First-principles data

r²SCAN gives an O atom (bonded to 2 Ga and 1 Zn; 3.02 Å from the defect) at an O vacancy holding two H (charge 0; as two H on metals; the missing O was bonded to 2 Ga and 1 Zn; nearest metals Ga at 1.7 Å, Ga at 1.9 Å, Zn at 3.4 Å, In at 3.9 Å and Ga at 4.1 Å) in underdense amorphous InGaZnO₄ of density 5.24 g/cm³ (remark: such values missed their lab check; a learned potential made the glass) a nuclear quadrupole coupling constant C_Q of ¹⁷O of 4.90 MHz and an asymmetry parameter η of the electric field gradient tensor of 0.50.